| compound | space group | theory | result |
|---|---|---|---|
| zinc metastannate | R-3c, no. 167 | HSE | electronic part of the relative permittivity (ε_el) 4.02; n 2.01; birefringence 0.045; reflectivity below the band gap 0.112; α_e 6.84 Å³ per formula unit |
| lithium oxalate | P21/c, no. 14 | r²SCAN | electronic part of the relative permittivity (ε_el) 2.52; phonon contribution to the static permittivity 6.31; n 1.59; birefringence 0.194; reflectivity below the band gap 0.052; α_e 6.19 Å³ per formula unit |